Task: estimate the TM result for ZrCuSi in P-6m2 (remark: doubtful: it relaxed to a cell whose proportions differ from the given one's by over 8%).
Answer: density of states within about 0.4 eV of the Fermi energy 0.499 states/eV per atom

Q: What does vdW-DF-cx give for Sr2Pd2Ag in C2/m?
A: The density of states within about 0.4 eV of the Fermi energy is 0.377 states/eV per atom.

Task: estimate the HSE result for BaSrMg4Ag6 in P6/mmm.
Answer: density of states within about 0.4 eV of the Fermi energy 0.403 states/eV per atom, highest Γ-point phonon frequency of the simulation cell 243.5 cm⁻¹ and ΔE_mix vs. P6/mmm SrMg2Ag3 and P6/mmm BaMg2Ag3 -1.337 meV per atom

Task: estimate the SG4 result for Ba3Lu2O7 in I4/mmm.
Answer: density of states within about 0.4 eV of the Fermi energy 0.905 states/eV per atom